First-principles data

Formula	Space group	System	Functional	Remark	Surface energy γ [J m⁻²]
AsS3Sc4	I4/mmm, No. 139	(100) surface, 7.8 Å thin film	WC	doubtful: it includes the strain energy of another functional's geometry	0.72
SnV	P6/mmm, No. 191	(10-10) surface, 12.5 Å thin film	HSE	doubtful: it includes the strain energy of another functional's geometry	1.59